formula & case & theory & remark & O 1s chemical shift in binding energy, referenced to the average of all O sites in the defect-free film [eV] \\
\hline
low-density a-InGaZnO$_4$ (ρ = 4.75 g/cm³) & O atom (neighbours Ga at 1.81 Å (which has 4 O), In at 2.12 Å (6 O), In at 2.15 Å (6 O); 1.58 Å from the defect) at an O vacancy (charge +2; the missing O was bonded to 3 In and 1 Ga; nearest metals In at 2.0 Å, Ga at 2.2 Å, In at 2.4 Å, In at 2.8 Å and Zn at 3.5 Å) & LAK ΔSCF on r2SCAN geometries & not checked against measurements; a learned potential made the glass; without the cell's charged background, about 0.2 eV higher per unit of positive charge & -0.26 \\